[transition-state theory on r2SCAN+rVV10] a-SiO₂ with a surface OH coverage of 4.1 per nm², H2 adsorbed on a full inhibitor layer of hexamethyldisilazane (bound by SiMe3(NHSiMe3) + H* → SiC3H9* + SiC3H11N; 2.8 per nm²), 1.45 nm² cell (remark: this method missed its lab check on layers' densities and losses; one patch of a glass that a learned potential made; the slab has a lower form): log10 of the prefactor of molecular desorption in s⁻¹ at 250 °C = 11.2, log10 of the molecular desorption rate constant in s⁻¹ at 150 °C = 12.0, log10 of the molecular desorption rate constant in s⁻¹ at 250 °C = 11.9, log10 of the molecular desorption rate constant in s⁻¹ at 350 °C = 11.8, log10 of the molecular desorption rate constant in s⁻¹ at 450 °C = 11.7